Computed values

Within PBEsol, Co solute at the fcc Cu Σ3 (112)[1-10] STGB (1.6 solute atoms per nm²) (remark: the same calculation in r2SCAN missed its lab check; the solute's site lies off the boundary plane) is found to have a segregation energy from its most stable site in bulk Cu (negative if bound) (most stable site) of 0.05 eV.